Simulation summary

NH₂/H-terminated Si(100)-(2×1) (one of each per dimer, all NH₂ on the same side of the dimer row), reaction NH2* + aniline → NHPh* + NH3 (surface group's replacement), 1.18 nm² supercell | r2SCAN+rVV10 (remark: its k-points omit Γ, so the gap may be too wide) | top of the slab's occupied states referenced to vacuum before the step: -4.53 eV | slab LUMO energy relative to vacuum before the reaction step: -3.01 eV | vacuum-referenced highest occupied level of the reacted slab once any volatile product has desorbed: -4.56 eV
α-cristobalite SiO2(101) with 4.9 single silanols per nm², etch step (*O)SiF3 + NH3(g) → *OH + SiF3(NH2)(g) (NH3 breaking the last Si-O back bond; once the site has reacted with 2 HF), 1.63 nm² cell | r2SCAN+rVV10 | highest occupied orbital energy of the initial slab on the absolute vacuum scale: -8.26 eV | lowest unoccupied level of the slab relative to the vacuum level before reaction: -1.62 eV | out-of-plane dipole change per cell at the transition state (relative to the surface before reaction, positive outwards): 0.46 e Å